Computed values

* Gd3O4Br [Cmcm]: r2SCAN average electron effective mass 0.76 m₀
* C14H14ClNO4 [P-1]: r2SCAN+rVV10 shifted to the HSE06 gap calculated absorption threshold measured from the band-gap energy 0.04 eV, absorption threshold for vertical transitions at α = 10 μm⁻¹ 2.86 eV, direct-transition absorption coefficient α(589 nm) 0.00 per μm, limiting efficiency of a 0.5-micrometre-thick solar cell based on the direct absorption spectrum 7.9 %
* CsHg2F5 [Immm]: HSE06 calculated band gap Eg 3.25 eV
* KLi2RhF6 [C2/c]: r2SCAN K-site Vzz -2.80 ×10²¹ V/m², potassium electric field gradient (EFG) asymmetry parameter 0.73, K quadrupolar coupling constant CQ (absolute value) 4.08 MHz, K NQR frequency ν_NQR (highest line) 2.21 MHz, Li-site Vzz 0.047 ×10²¹ V/m², lithium electric field gradient (EFG) asymmetry parameter 0.80